Calculated properties

## Cd5SeTe4 in I-4
PET-MAD-S 1.6 (machine-learned potential) results
lowest Γ-point phonon frequency excluding acoustic modes (imaginary reported as negative): 39.52 cm-1

## tetragonal TaCoNi2 in I4/mmm, no. 139
EAM (force field) results
lowest Γ-point phonon frequency excluding acoustic modes (imaginary reported as negative): 160.6 cm-1

## rhombohedral Mg2ScVO6 in R3, no. 146
PBEsol results
lowest Γ-point phonon frequency excluding acoustic modes (imaginary reported as negative): 211.7 cm-1
⟨ε∞⟩: 5.172
n_avg (long-wavelength limit, mean over directions): 2.274
birefringence (ne − no): -0.194

## hexagonal Cr4Al23 in P63/mmc, no. 194
SevenNet-0 (machine-learned potential) results
lowest Γ-point phonon frequency excluding acoustic modes (imaginary reported as negative): 37.58 cm-1

## tetragonal Ti3WRu3Co in P4mm, no. 99
LDA results
remark: doubtful
lowest Γ-point phonon frequency excluding acoustic modes (imaginary reported as negative): 70.89 cm-1

## tetragonal Ni2AgAl4 in I4mm, no. 107
PET-OMat-S (machine-learned potential) results
lowest Γ-point phonon frequency excluding acoustic modes (imaginary reported as negative): 104.0 cm-1

## YAuCu4 in F-43m
r²SCAN results
lowest Γ-point phonon frequency excluding acoustic modes (imaginary reported as negative): 89.57 cm-1

## orthorhombic SrCdF4 in Cmcm, no. 63
PET-OMat-S (machine-learned potential) results
lowest Γ-point phonon frequency excluding acoustic modes (imaginary reported as negative): -86.50 cm-1

## MoRuGe in P-6m2
PBEsol results
lowest Γ-point phonon frequency excluding acoustic modes (imaginary reported as negative): 98.56 cm-1

## trigonal InGa3P3Sb in P3m1, no. 156
r²SCAN results
lowest Γ-point phonon frequency excluding acoustic modes (imaginary reported as negative): 42.41 cm-1

## tetragonal NbAg8 in I4/mmm, no. 139
PBEsol results
lowest Γ-point phonon frequency excluding acoustic modes (imaginary reported as negative): 78.36 cm-1

## cubic Laves phase Au2Pb, (001)-plane biaxial strain: -1.5%, cell clamped out of plane
EAM (force field) results
lowest Γ-point phonon frequency excluding acoustic modes (imaginary reported as negative): 46.83 cm-1

## PtPdCu3 in Imm2
MACE-MPA-0 (machine-learned potential) results
lowest Γ-point phonon frequency excluding acoustic modes (imaginary reported as negative): 81.10 cm-1

## trigonal Ti7W6O30 in P3, no. 143
r²SCAN results
lowest Γ-point phonon frequency excluding acoustic modes (imaginary reported as negative): 42.53 cm-1

## orthorhombic Rb4AgI5 in Immm, no. 71
PET-OMat-S+D3(BJ) (machine-learned potential) results
lowest Γ-point phonon frequency excluding acoustic modes (imaginary reported as negative): -55.84 cm-1

## Ir5Pt in P4/mmm
GAM results
lowest Γ-point phonon frequency excluding acoustic modes (imaginary reported as negative): 78.84 cm-1

## monoclinic La4NbAs2Te in P2/m, no. 10
PET-MAD-S 1.6 (machine-learned potential) results
lowest Γ-point phonon frequency excluding acoustic modes (imaginary reported as negative): -104.5 cm-1

## hexagonal EuNi2Ga in P63/mmc, no. 194
PBEsol results
lowest Γ-point phonon frequency excluding acoustic modes (imaginary reported as negative): 50.14 cm-1

## trigonal AuPd2NiSn2 in P3m1, no. 156
HSE06 results
lowest Γ-point phonon frequency excluding acoustic modes (imaginary reported as negative): 51.93 cm-1

## tetragonal Co2Ti3Al3 in P4/mmm, no. 123
PET-OMat-S (machine-learned potential) results
lowest Γ-point phonon frequency excluding acoustic modes (imaginary reported as negative): 94.66 cm-1

## tetragonal AuGaCl4 in I-4, no. 82
r²SCAN results
lowest Γ-point phonon frequency excluding acoustic modes (imaginary reported as negative): -47.54 cm-1

## orthorhombic Sr4Al5Sn in Amm2, no. 38
SevenNet-0 (machine-learned potential) results
lowest Γ-point phonon frequency excluding acoustic modes (imaginary reported as negative): 28.30 cm-1

## monoclinic Cs2UO2Cl4 in C2/m, no. 12, (001)-plane biaxial strain: +2.25%, cell clamped out of plane
r²SCAN+D4 results
lowest Γ-point phonon frequency excluding acoustic modes (imaginary reported as negative): 36.46 cm-1
⟨ε∞⟩: 2.714
n_avg (long-wavelength limit, mean over directions): 1.647
measured: unstrained Cs2UO2Cl4 (C2/m): refractive index 1.695 (at 589 nm, greatest principal value)

## rocksaline MgWN2
MACE-MPA-0 (machine-learned potential) results
lowest Γ-point phonon frequency excluding acoustic modes (imaginary reported as negative): 48.79 cm-1